r2SCAN meta-GGA run on orthorhombic Cu2GeS3 (space group Imm2), under biaxial strain of +3% in the (100) plane finished: longest Ge–X distance (X = first-shell neighbor) = 2.365 Å, strain along the (100) plane normal = -2.479 %
r2SCAN meta-GGA run on monoclinic Ru2La3Ge3 (space group C2/m), under biaxial strain of +2% in the (010) plane finished: longest Ge–X distance (X = first-shell neighbor) = 3.822 Å, strain along the (010) plane normal = -0.643 %